DFT results

When a neutral Sr vacancy (12-fold site) in Sr6RhGa2 in P31m (27-atom cell) is calculated with DFT-r2SCAN, the mean radial shift ⟨Δr⟩ of the defect's first neighbours (negative if inward) is 0.358 angstrom and the maximum host-atom displacement Δr_max is 0.517 angstrom.

We ran DFT-HSE06 on a Bi substitutional on Zr (12-fold site) in Zr₅Te₄ in I4/m (1/15 substitution) and found that its density of states within about 0.4 eV of the Fermi energy is 0.457 states/eV per atom.

When a neutral Mg vacancy in MgPt4PdSb in P4/mmm (28-atom cell, from the pure elements) is calculated with PET-MAD-S 1.6 (machine-learned potential), the formation energy E_f is 3.7 eV.

When LiCsSeO₄ in F4̄3m is calculated with DFT-HSE06, the calculated largest energy gap near the Fermi level is 6.144 eV and the calculated occupied-unoccupied gap is 6.144 eV.

We ran r2SCAN+SOC on Al₇Cu₂Y₂La in C2/m and found that its density of states within about 0.4 eV of the Fermi energy is 0.377 states/eV per atom.

We ran DFT-r2SCAN on the (112̄0) surface plane of Pt₃Ti₂ZrSi₃ in P3m1 (4.2 Å thick film) and found that its surface energy is 2.1 J/m².

We ran DFT-PBEsol on the (010) surface of Pd3As2 in Ibam (5.1 Å film) and found that its surface energy is 0.8 J/m².

When the (101) surface plane of scheelite-type calcium wolframate (14.2 Å thick film) is calculated with DFT-HSE06, the ionisation energy is 7.3 eV.